Computed values

compound; space group; case; method; remark; result
SrCu₇O₁₂; Im3̄, cubic; -; r²SCAN; -; formation enthalpy -0.85 eV atom⁻¹
Nb3Pd; Pm-3n; -; r²SCAN; -; net magnetization 0.00 μ_B/atom
LiZnAsO4; R3; -; HSE06; -; theoretical energy band gap 5.17 eV
YCuO₂; P2₁/m, monoclinic; -; r2SCAN+U; -; net magnetization 0.00 μ_B/atom
GaAsSe₃; P3m1, trigonal; (101̄1) face; r2SCAN+rVV10; perhaps lowered by a distortion; surface energy 0.37 J m-2
Cd₂ZnBeTe₄; I4̄, tetragonal; -; r²SCAN; -; "mass density 5.62 g/cc; energy relative to the most stable decomposition products 15 meV per atom; atomization energy per atom 2.59 eV atom⁻¹"
BAs3N; P-3; -; r²SCAN; -; theoretical energy band gap 0.00 eV
Na2HfP2; P-3m1; -; HSE06; -; theoretical energy band gap 0.67 eV
Co₇Ge₂; P3̄m1, trigonal; (0001) face; r²SCAN; -; surface energy 1.81 J m-2
LiReN2; P63/mmc; -; HSE06; -; theoretical energy band gap 0.81 eV
RbTlBi2Se4; R-3m; -; G0W0 from r2SCAN (with r2SCAN's spin-orbit coupling added); -; "theoretical Eg^dir (G0W0+SOC) 0.68 eV; theoretical minimum direct gap minus fundamental gap from G0W0 with spin-orbit coupling 0.00 eV"
BaLaCu₄; P6/mmm, hexagonal; (101̄3) face; r²SCAN; -; surface energy 0.81 J m-2